Relaxed structures from a DFT study of Ta on Si's site at the C core of the Lomer edge dislocation in SiC (F-43m)

They can include metastable forms and reference structures, such as a clean host or a free molecule. Learned potentials proposed many of the starting structures, and made any amorphous part.

The defect in the dipole's cell (C280Si279Ta, net moment 1 μB), relaxed in r2SCAN:
560
Lattice="15.3561 -15.482 -1.5404 15.3562 15.482 1.5401 0 0 12.3218" pbc="T T T"
Si 15.319 -13.816 0.002
C 16.971 -12.723 0.001
C 13.921 -12.647 0.001
Si 15.754 -9.391 0.003
Si 18.83 -9.442 0.001
Si 12.739 -9.315 0.001
Si 9.728 -9.205 0.001
C 20.432 -8.356 0.001
C 14.278 -8.263 0.001
C 17.317 -8.302 0.002
C 8.186 -8.196 0
C 11.27 -8.207 0
Si 6.649 -5.161 0
Si 9.726 -5.161 0
Si 12.735 -5.071 0
Si 15.732 -4.988 0
Si 18.818 -4.951 0.001
Si 21.955 -4.896 0.005
Si 25.111 -4.893 0.002
C 8.187 -4.178 0
C 5.178 -4.059 0.001
C 11.197 -4.059 0
C 14.164 -3.907 0
C 17.214 -3.861 0
C 20.336 -3.794 0.001
C 26.748 -3.798 0.007
C 23.526 -3.713 0.009
Si 7.039 -1.039 0
Si 9.339 -1.04 0
Si 4.18 -0.676 0.001
Si 12.2 -0.677 0
Si 1.129 -0.581 0.001
Si 15.25 -0.584 0
Si 18.351 -0.518 0.001
Si 28.739 -0.511 0.003
Si 21.54 -0.371 0.003
Si 25.529 -0.37 0.039
C 15.069 -14.903 1.541
Si 14.079 -11.559 1.541
Si 17.127 -11.629 1.541
C 18.761 -10.562 1.541
C 15.667 -10.486 1.541
C 12.679 -10.372 1.541
Si 8.186 -7.183 1.541
Si 11.272 -7.185 1.541
Si 14.288 -7.193 1.541
Si 17.327 -7.19 1.541
Si 20.433 -7.207 1.542
Si 23.541 -7.212 1.541
C 6.64 -6.177 1.541
C 9.733 -6.177 1.541
C 12.777 -6.118 1.541
C 15.788 -6.082 1.541
C 18.867 -6.076 1.541
C 21.983 -6.045 1.543
Si 8.188 -3.174 1.541
Si 5.251 -3.016 1.541
Si 11.126 -3.016 1.54
Si 14.042 -2.821 1.541
Si 17.095 -2.758 1.541
Si 20.251 -2.669 1.541
Si 26.836 -2.669 1.546
Si 23.529 -2.545 1.543
C 6.772 -2.049 1.54
C 9.604 -2.049 1.541
C 3.93 -1.758 1.541
C 12.446 -1.759 1.54
C 15.466 -1.671 1.54
C 18.56 -1.613 1.54
C 28.528 -1.61 1.54
C 21.77 -1.483 1.541
Si 6.237 1.435 1.541
Si 10.143 1.434 1.54
Si 3.052 1.599 1.541
Si 13.327 1.597 1.54
Si 16.414 1.661 1.54
Si 19.432 1.758 1.541
Si 27.655 1.765 1.544
Si 22.249 2.085 1.544
C 8.187 2.407 1.54
C 4.781 2.655 1.541
C 11.596 2.654 1.54
C 14.762 2.757 1.54
C 17.813 2.83 1.54
C 20.698 3.047 1.541
C 26.387 3.049 1.541
C 23.542 3.32 1.541
Si 6.622 5.942 1.541
Si 9.752 5.941 1.54
Si 12.901 6.037 1.54
Si 15.98 6.084 1.54
Si 18.989 6.163 1.541
Si 22.001 6.274 1.54
C 8.187 7.107 1.541
C 11.298 7.127 1.54
C 14.416 7.177 1.54
C 17.452 7.218 1.541
C 20.46 7.273 1.54
Si 18.996 10.41 1.541
Si 12.913 10.525 1.542
Si 15.998 10.493 1.54
C 14.514 11.625 1.539
C 17.566 11.576 1.541
C 25.318 -1.487 1.556
Si 24.833 2.09 1.552
Si 15.319 -13.816 3.08
C 16.971 -12.723 3.081
C 13.921 -12.647 3.08
Si 15.754 -9.391 3.078
Si 18.83 -9.443 3.08
Si 12.739 -9.315 3.08
Si 9.728 -9.205 3.08
C 20.431 -8.358 3.08
C 14.278 -8.263 3.08
C 17.317 -8.302 3.08
C 8.186 -8.196 3.081
C 11.27 -8.207 3.081
Si 6.648 -5.161 3.081
Si 9.726 -5.161 3.081
Si 12.736 -5.071 3.081
Si 15.733 -4.988 3.081
Si 18.82 -4.951 3.081
Si 21.961 -4.89 3.08
Si 25.118 -4.888 3.08
C 8.187 -4.177 3.081
C 5.178 -4.059 3.081
C 11.197 -4.059 3.081
C 14.165 -3.907 3.081
C 17.216 -3.861 3.081
C 20.339 -3.794 3.081
C 26.748 -3.796 3.08
C 23.54 -3.7 3.08
Si 7.039 -1.039 3.081
Si 9.339 -1.039 3.081
Si 4.179 -0.676 3.081
Si 12.2 -0.677 3.08
Si 1.128 -0.582 3.081
Si 15.251 -0.584 3.081
Si 18.353 -0.518 3.081
Si 28.736 -0.515 3.081
Si 21.545 -0.37 3.081
Si 25.541 -0.367 3.081
C 5.897 0.376 3.081
C 10.479 0.376 3.08
C 2.8 0.516 3.081
C 13.578 0.514 3.08
C 16.665 0.576 3.08
C 19.76 0.672 3.08
C 27.33 0.677 3.081
C 22.724 1.065 3.081
C 24.362 1.065 3.081
Si 8.188 3.576 3.08
Si 4.909 3.761 3.081
Si 11.467 3.76 3.08
Si 14.606 3.849 3.08
Si 17.653 3.917 3.08
Si 20.604 4.1 3.081
Si 26.481 4.105 3.081
Si 23.541 4.29 3.081
C 6.596 4.781 3.081
C 9.778 4.78 3.08
C 12.97 4.92 3.08
C 16.065 4.992 3.08
C 19.051 5.108 3.081
C 22.011 5.268 3.081
C 25.073 5.269 3.081
Si 11.294 8.275 3.081
Si 14.405 8.287 3.081
Si 17.441 8.287 3.081
Si 20.458 8.294 3.081
C 9.741 9.442 3.081
C 12.863 9.404 3.081
C 15.941 9.401 3.08
C 18.953 9.363 3.081
Si 14.637 12.725 3.081
Si 17.691 12.661 3.081
C 16.267 13.814 3.08
C 15.072 -14.9 4.623
Si 17.132 -11.627 4.619
Si 14.091 -11.548 4.612
C 18.763 -10.56 4.621
C 15.674 -10.481 4.617
C 12.68 -10.373 4.62
Si 8.187 -7.182 4.621
Si 11.273 -7.185 4.621
Si 14.288 -7.194 4.621
Si 17.327 -7.191 4.62
Si 20.433 -7.207 4.619
Si 23.541 -7.212 4.62
C 6.64 -6.177 4.621
C 9.734 -6.177 4.621
C 12.778 -6.119 4.621
C 15.788 -6.083 4.621
C 18.867 -6.076 4.621
C 21.983 -6.045 4.618
Si 8.188 -3.174 4.621
Si 5.251 -3.016 4.621
Si 11.126 -3.016 4.621
Si 14.042 -2.821 4.621
Si 17.095 -2.758 4.621
Si 20.251 -2.669 4.62
Si 26.836 -2.67 4.615
Si 23.53 -2.545 4.618
C 6.772 -2.049 4.621
C 9.604 -2.049 4.621
C 3.93 -1.758 4.621
C 12.447 -1.759 4.621
C 15.466 -1.671 4.621
C 18.56 -1.613 4.621
C 28.528 -1.61 4.621
C 21.771 -1.483 4.62
C 25.317 -1.487 4.605
Si 6.237 1.435 4.621
Si 10.143 1.434 4.621
Si 3.051 1.599 4.621
Si 13.327 1.597 4.62
Si 16.414 1.662 4.621
Si 19.432 1.758 4.62
Si 27.656 1.765 4.618
Si 22.249 2.085 4.618
Si 24.833 2.089 4.609
C 8.187 2.407 4.621
C 4.781 2.655 4.621
C 11.596 2.654 4.62
C 14.762 2.757 4.62
C 17.813 2.83 4.621
C 20.698 3.047 4.62
C 26.387 3.049 4.62
C 23.542 3.32 4.62
Si 6.622 5.942 4.621
Si 9.752 5.941 4.62
Si 12.901 6.036 4.62
Si 15.981 6.084 4.62
Si 18.989 6.163 4.62
Si 22.001 6.274 4.622
C 8.187 7.106 4.62
C 11.298 7.126 4.62
C 14.416 7.176 4.62
C 17.452 7.219 4.62
C 20.46 7.273 4.622
Si 18.996 10.41 4.621
Si 12.91 10.528 4.62
Si 15.998 10.493 4.621
C 14.515 11.623 4.621
C 17.566 11.576 4.621
C 13.948 -12.625 6.15
Si 25.53 -0.371 6.122
C 24.353 1.059 6.145
Si 15.337 -13.807 6.157
C 16.982 -12.719 6.161
Si 15.754 -9.391 6.16
Si 18.832 -9.442 6.161
Si 12.74 -9.317 6.161
Si 9.729 -9.205 6.161
C 20.432 -8.356 6.161
C 14.278 -8.265 6.161
C 17.317 -8.303 6.161
C 8.187 -8.197 6.162
C 11.27 -8.208 6.162
Si 6.649 -5.161 6.161
Si 9.726 -5.161 6.161
Si 12.736 -5.071 6.161
Si 15.732 -4.989 6.161
Si 18.818 -4.952 6.161
Si 21.955 -4.896 6.156
Si 25.111 -4.893 6.158
C 8.187 -4.177 6.161
C 5.178 -4.059 6.161
C 11.197 -4.059 6.161
C 14.164 -3.907 6.161
C 17.214 -3.861 6.161
C 20.336 -3.794 6.16
C 26.748 -3.8 6.154
C 23.526 -3.713 6.152
Si 7.039 -1.039 6.161
Si 9.339 -1.039 6.161
Si 4.18 -0.676 6.161
Si 12.2 -0.677 6.161
Si 1.129 -0.581 6.161
Si 15.25 -0.584 6.161
Si 18.351 -0.519 6.16
Si 28.739 -0.512 6.158
Si 21.541 -0.371 6.158
C 5.899 0.377 6.162
C 10.479 0.376 6.161
C 2.801 0.517 6.162
C 13.577 0.515 6.161
C 16.664 0.576 6.161
C 19.758 0.673 6.161
C 27.334 0.682 6.165
C 22.719 1.065 6.159
Si 8.188 3.576 6.161
Si 4.912 3.762 6.161
Si 11.467 3.76 6.161
Si 14.605 3.85 6.161
Si 17.652 3.917 6.16
Si 20.601 4.102 6.157
Si 26.481 4.105 6.156
Si 23.545 4.287 6.158
C 6.597 4.781 6.161
C 9.778 4.78 6.161
C 12.97 4.92 6.161
C 16.065 4.993 6.161
C 19.049 5.109 6.16
C 22.014 5.264 6.164
C 25.074 5.269 6.162
Si 11.294 8.275 6.16
Si 14.405 8.287 6.16
Si 17.442 8.286 6.161
Si 20.457 8.295 6.162
C 9.741 9.442 6.159
C 12.864 9.404 6.16
C 15.942 9.401 6.161
C 18.953 9.363 6.161
Si 14.637 12.725 6.161
Si 17.691 12.661 6.161
C 16.267 13.814 6.162
C 25.257 -1.547 7.619
C 15.109 -14.892 7.702
Si 17.134 -11.626 7.702
Si 14.091 -11.548 7.702
C 18.765 -10.559 7.702
C 15.675 -10.482 7.702
C 12.679 -10.376 7.702
Si 8.187 -7.182 7.701
Si 11.273 -7.185 7.701
Si 14.288 -7.194 7.701
Si 17.327 -7.191 7.701
Si 20.432 -7.207 7.701
Si 23.54 -7.211 7.7
C 6.64 -6.177 7.701
C 9.734 -6.177 7.701
C 12.778 -6.119 7.701
C 15.788 -6.083 7.701
C 18.866 -6.076 7.701
C 21.983 -6.043 7.7
Si 8.188 -3.174 7.701
Si 5.252 -3.016 7.701
Si 11.126 -3.016 7.701
Si 14.041 -2.821 7.701
Si 17.093 -2.759 7.701
Si 20.244 -2.67 7.701
Si 26.843 -2.689 7.692
Si 23.497 -2.566 7.685
C 6.772 -2.049 7.701
C 9.604 -2.05 7.701
C 3.931 -1.758 7.702
C 12.446 -1.759 7.701
C 15.465 -1.671 7.701
C 18.557 -1.613 7.701
C 28.529 -1.599 7.706
C 21.764 -1.482 7.701
Si 6.241 1.436 7.701
Si 10.143 1.434 7.701
Si 3.06 1.601 7.701
Si 13.326 1.597 7.701
Si 16.412 1.662 7.701
Si 19.427 1.759 7.699
Si 27.705 1.805 7.682
Si 22.235 2.095 7.688
Si 24.84 2.079 7.66
C 8.187 2.407 7.701
C 4.785 2.655 7.702
C 11.595 2.655 7.701
C 14.761 2.757 7.701
C 17.811 2.83 7.701
C 26.39 3.044 7.701
C 20.69 3.053 7.697
C 23.549 3.308 7.705
Si 6.623 5.942 7.701
Si 9.752 5.941 7.701
Si 12.901 6.037 7.701
Si 15.98 6.084 7.701
Si 18.989 6.163 7.701
Si 22.001 6.273 7.702
C 8.187 7.107 7.701
C 11.298 7.127 7.701
C 14.416 7.177 7.701
C 17.452 7.218 7.701
C 20.46 7.272 7.702
Si 18.996 10.41 7.701
Si 12.913 10.524 7.699
Si 15.998 10.493 7.702
C 14.514 11.624 7.702
C 17.566 11.576 7.701
Si 15.338 -13.808 9.246
C 16.982 -12.719 9.243
Si 15.754 -9.391 9.243
Si 18.831 -9.442 9.242
Si 12.74 -9.317 9.242
Si 9.729 -9.205 9.241
C 20.432 -8.356 9.242
C 14.278 -8.265 9.242
C 17.317 -8.303 9.242
C 8.187 -8.197 9.241
C 11.27 -8.208 9.241
Si 6.649 -5.161 9.242
Si 9.726 -5.161 9.242
Si 12.735 -5.071 9.241
Si 15.732 -4.989 9.242
Si 18.818 -4.952 9.242
Si 21.954 -4.895 9.241
Si 25.109 -4.893 9.241
C 8.187 -4.177 9.242
C 5.178 -4.059 9.242
C 11.197 -4.059 9.241
C 14.164 -3.907 9.242
C 17.214 -3.861 9.241
C 20.335 -3.794 9.242
C 26.742 -3.796 9.241
C 23.529 -3.701 9.241
Si 7.042 -1.04 9.242
Si 9.34 -1.04 9.242
Si 4.188 -0.676 9.242
Si 12.199 -0.677 9.241
Si 1.152 -0.58 9.242
Si 15.247 -0.584 9.241
Si 18.343 -0.519 9.241
Si 28.799 -0.493 9.241
Si 21.51 -0.373 9.242
Ta 25.656 -0.355 9.243
C 5.903 0.377 9.242
C 10.479 0.376 9.241
C 2.814 0.518 9.242
C 13.576 0.515 9.241
C 16.66 0.576 9.241
C 19.747 0.673 9.241
C 27.482 0.784 9.241
C 24.22 1.015 9.241
C 22.657 1.097 9.242
Si 8.189 3.577 9.242
Si 4.913 3.762 9.242
Si 11.467 3.76 9.241
Si 14.605 3.85 9.241
Si 17.652 3.917 9.241
Si 20.602 4.101 9.242
Si 26.48 4.103 9.241
Si 23.545 4.285 9.241
C 6.598 4.782 9.242
C 9.778 4.781 9.241
C 12.97 4.921 9.241
C 16.064 4.993 9.241
C 19.05 5.108 9.242
C 22.015 5.262 9.242
C 25.074 5.266 9.241
Si 11.294 8.276 9.241
Si 14.405 8.287 9.241
Si 17.442 8.286 9.241
Si 20.457 8.295 9.242
C 9.739 9.443 9.241
C 12.862 9.405 9.241
C 15.941 9.401 9.242
C 18.952 9.363 9.241
Si 14.639 12.725 9.242
Si 17.693 12.661 9.241
C 16.27 13.815 9.243
C 13.948 -12.625 9.254
C 15.072 -14.9 10.781
Si 17.132 -11.627 10.784
Si 14.09 -11.548 10.791
C 18.764 -10.56 10.783
C 15.674 -10.481 10.786
C 12.68 -10.373 10.783
Si 8.186 -7.182 10.781
Si 11.273 -7.185 10.782
Si 14.288 -7.194 10.782
Si 17.326 -7.191 10.783
Si 20.432 -7.207 10.782
Si 23.539 -7.212 10.782
C 6.64 -6.177 10.782
C 9.734 -6.177 10.781
C 12.777 -6.119 10.782
C 15.788 -6.083 10.782
C 18.866 -6.076 10.782
C 21.983 -6.043 10.783
Si 8.188 -3.174 10.782
Si 5.252 -3.016 10.782
Si 11.126 -3.016 10.782
Si 14.041 -2.821 10.782
Si 17.093 -2.759 10.782
Si 20.244 -2.67 10.782
Si 26.843 -2.69 10.789
Si 23.497 -2.566 10.797
C 6.772 -2.049 10.782
C 9.604 -2.05 10.782
C 3.931 -1.758 10.782
C 12.446 -1.759 10.782
C 15.464 -1.671 10.782
C 18.557 -1.613 10.782
C 28.528 -1.599 10.776
C 21.764 -1.482 10.783
Si 6.241 1.436 10.782
Si 10.143 1.434 10.782
Si 3.06 1.601 10.783
Si 13.326 1.597 10.782
Si 16.412 1.662 10.782
Si 19.427 1.759 10.784
Si 27.705 1.805 10.801
Si 22.234 2.096 10.796
Si 24.84 2.079 10.823
C 8.187 2.407 10.782
C 4.785 2.656 10.782
C 11.595 2.655 10.781
C 14.761 2.757 10.782
C 17.811 2.83 10.782
C 26.39 3.044 10.782
C 20.69 3.053 10.787
C 23.549 3.309 10.778
Si 6.623 5.942 10.782
Si 9.752 5.941 10.782
Si 12.901 6.037 10.782
Si 15.98 6.084 10.782
Si 18.989 6.163 10.782
Si 22.001 6.274 10.781
C 8.187 7.108 10.782
C 11.297 7.128 10.781
C 14.416 7.177 10.782
C 17.452 7.218 10.782
C 20.46 7.272 10.781
Si 18.996 10.41 10.782
Si 12.911 10.524 10.781
Si 15.998 10.492 10.782
C 14.513 11.624 10.782
C 17.566 11.576 10.782
C 25.253 -1.548 10.865
C 5.899 0.377 12.322
C 10.479 0.376 12.322
C 2.801 0.517 12.322
C 13.577 0.515 12.322
C 16.664 0.576 12.322
C 19.758 0.673 12.322
C 27.334 0.682 12.318
C 22.719 1.066 12.324
C 24.352 1.059 12.338
Si 8.188 3.577 12.322
Si 4.912 3.762 12.323
Si 11.467 3.76 12.322
Si 14.605 3.85 12.322
Si 17.652 3.917 12.323
Si 20.6 4.102 12.326
Si 26.481 4.105 12.327
Si 23.545 4.287 12.325
C 6.597 4.782 12.322
C 9.778 4.781 12.322
C 12.97 4.921 12.322
C 16.064 4.993 12.322
C 19.049 5.109 12.323
C 22.014 5.264 12.319
C 25.074 5.269 12.321
Si 11.293 8.276 12.322
Si 14.405 8.287 12.322
Si 17.442 8.286 12.322
Si 20.457 8.295 12.322
C 9.739 9.443 12.322
C 12.862 9.405 12.322
C 15.941 9.401 12.322
C 18.953 9.363 12.322
Si 14.638 12.725 12.321
Si 17.693 12.66 12.322
C 16.269 13.815 12.321
